Computed values

| Compound | Space group | System | Method | Calculated direct band gap [eV] | observed |
|---|---|---|---|---|---|
| high-temperature clinoenstatite (MgSiO3) | C2/c | (001) surface, 9.8 Å film | HSE06@PBE | 5.123 | bulk MgSiO3 (enstatite, Pbca): band gap = 8.8 eV (300 K, normal-incidence specular reflectance) |